Pd2InAl3 (space group Fmm2), -1% biaxial strain in the (100) plane; PBEsol (remark: doubtful); E$_{strain}$ 1.497 meV/atom